DFT (PBEsol) run on ordered NbAs0.25P0.75 (space group No. 8) finished: energy relative to the ordered C2 structure = -6.256 meV atom⁻¹
DFT-LDA run on Li2TaNbO6 (space group No. 15) (remark: doubtful: it includes the strain energy of another functional's geometry) finished: energy relative to the ordered C2 structure = -0.459 meV atom⁻¹